DFT results

NiPtO4 [P-3m1], 1 + 1 superlattice; PBEsol+DMFT; maximum long-time d-shell magnetic moment in the paramagnetic phase 0.189 μ_B; maximum equal-time d-shell moment 1.236 μ_B
CdNiSn2N4 [P2221], 2 + 2 superlattice; PBEsol+DMFT; maximum long-time d-shell magnetic moment in the paramagnetic phase 1.897 μ_B; maximum equal-time d-shell moment 1.939 μ_B
Zr2Co [I4/mmm]; PBEsol+DMFT; maximum long-time d-shell magnetic moment in the paramagnetic phase 0.668 μ_B; maximum equal-time d-shell moment 1.536 μ_B; quasiparticle mass renormalisation 1.722
Ta2Nb2Mn3Fe [Pmm2], (4,4) superlattice; PBEsol+DMFT; maximum long-time d-shell magnetic moment in the paramagnetic phase 0.803 μ_B; maximum equal-time d-shell moment 1.855 μ_B; quasiparticle mass renormalisation 1.592
CoNiPt2 [Pmmm], 4 + 4 superlattice; PBEsol+DMFT; maximum long-time d-shell magnetic moment in the paramagnetic phase 1.231 μ_B; maximum equal-time d-shell moment 1.788 μ_B; quasiparticle mass renormalisation 2.293
Ru3Ir [P63/mmc]; PBEsol+DMFT; maximum long-time d-shell magnetic moment in the paramagnetic phase 0.083 μ_B; maximum equal-time d-shell moment 1.580 μ_B; quasiparticle mass renormalisation 1.147
TaNbS [P4mm], (1,1) superlattice; PBEsol+DMFT; maximum long-time d-shell magnetic moment in the paramagnetic phase 0.112 μ_B; maximum equal-time d-shell moment 1.697 μ_B; quasiparticle mass renormalisation 1.059
MgFePdPt [Pmmm], 2 + 2 superlattice; PBEsol+DMFT; maximum long-time d-shell magnetic moment in the paramagnetic phase 2.813 μ_B; maximum equal-time d-shell moment 2.926 μ_B
Ni2CuSn [Amm2]; PBEsol+DMFT; maximum long-time d-shell magnetic moment in the paramagnetic phase 0.082 μ_B; maximum equal-time d-shell moment 0.973 μ_B; quasiparticle mass renormalisation 1.383
MgMnMo2O8 [P-1], (2,2) superlattice; PBEsol+DMFT (remark: not the ground state); maximum long-time d-shell magnetic moment in the paramagnetic phase 4.731 μ_B; maximum equal-time d-shell moment 4.760 μ_B
MnCu4ZnGa2 [P4/mmm]; PBEsol+DMFT; maximum long-time d-shell magnetic moment in the paramagnetic phase 3.174 μ_B; maximum equal-time d-shell moment 3.379 μ_B
Fe2Pt2NiAuCu2 [P-4m2], (2,2) superlattice; PBEsol+DMFT; maximum long-time d-shell magnetic moment in the paramagnetic phase 2.778 μ_B; maximum equal-time d-shell moment 2.913 μ_B
WMoAsPBr2 [P3m1], (2,2) superlattice; PBEsol+DMFT; maximum long-time d-shell magnetic moment in the paramagnetic phase 0.054 μ_B; maximum equal-time d-shell moment 1.720 μ_B; quasiparticle mass renormalisation 1.054
MnPtNi6 [P4/mmm], (2,2) superlattice; PBEsol+DMFT; maximum long-time d-shell magnetic moment in the paramagnetic phase 3.426 μ_B; maximum equal-time d-shell moment 3.609 μ_B
marcasite-type ruthenium dinitride; PBEsol+DMFT; maximum long-time d-shell magnetic moment in the paramagnetic phase 0.156 μ_B; maximum equal-time d-shell moment 1.468 μ_B; quasiparticle mass renormalisation 1.197
NdCo2Cd [Pmma]; PBEsol+DMFT; maximum long-time d-shell magnetic moment in the paramagnetic phase 0.727 μ_B; maximum equal-time d-shell moment 1.557 μ_B